Computed values

[hybrid DFT (HSE06)] P on Si's site near the interface of SiO2 on Si(001) (model 3), 1.5 Å into the amorphous SiO2 from interface 2, at a site bonded to 4 O, Fermi level at the VBM of Si, against black P and Si (remark: one site in one model; not checked against measurements): formation energy (charge +1) = 2.81 eV
[optB88-vdW//rev-vdW-DF2] cyclo[CCHCHCH(O)CHCH] adsorbed on Ir(100) (remark: the same calculation in rev-vdW-DF2 missed its lab check): formation energy (against H2O(g), CH4(g) and H2(g)) = 5.43 eV
[r²SCAN+rVV10] O vacancy near the a-Al2O3/SnO(001) interface, 3-coordinate site (bonded to Al) in a-Al2O3, 1.5 Å away from interface 2, electron chemical potential at the SnO VBM, O2 molecules as reservoir (remark: one site in one model; a lower structure may be missing; not checked against measurements): formation energy (charge +2) = 7.82 eV
[rev-vdW-DF2] CoCl adsorbed on the H-precovered (15.4 nm⁻²), Co/Si-terminated CoSi(100) surface, periodic surface cell of 1.17 square nanometres (remark: this method missed its lab check on clean surfaces; the program warned about an electronic state): formation energy (against Co(s), HCl(g) and H2(g)) = -0.53 eV, change in adsorption energy from the clean surface (positive if weaker) = 0.30 eV
[rev-vdW-DF2] Ti(CH3CH(CH3)O)2 adsorbed on Si/Ti-terminated C54-TiSi2(131) (axes a < b < c) (remark: this method missed its lab check): formation energy (against Ti(s), CH4(g), H2O(g) and H2(g)) = -0.99 eV
[RPBE//rev-vdW-DF2] SiCH2CHCH2 adsorbed on Ni/Si-terminated NiSi(010) (axes b < a < c) (remark: the same calculation in rev-vdW-DF2 missed its lab check): formation energy (against CH4(g), SiH4(g) and H2(g)) = 2.55 eV
[HISS] O interstitial in amorphous In-Ga-O (In:Ga = 2:1), at a site where it rests at charge 0 as a peroxide ion, with O bonded to In at 2.18 Å, In at 2.23 Å, In at 2.26 Å, and O bonded to In at 2.17 Å, In at 2.43 Å, In at 2.56 Å, Fermi level at the conduction band minimum, against ½O2 (remark: a learned potential made the glass; not checked against measurements, and a related check on crystals missed; one site in one model): formation energy (charge -2) = -1.87 eV
[RPBE//rev-vdW-DF2] SiH3 adsorbed on Si-terminated PtSi(011) (axes b < a < c) precovered with 15.8 Si per nm², 1.58 nm² cell (remark: the same calculation in rev-vdW-DF2 missed its lab check on clean surfaces; the surface itself rearranges; the layer rearranges into a lower form than its reference; the search may have missed a lower arrangement of the layer): formation energy (against SiH4(g) and H2(g)) = -0.48 eV, change in adsorption energy from the clean surface (positive if weaker) = 0.11 eV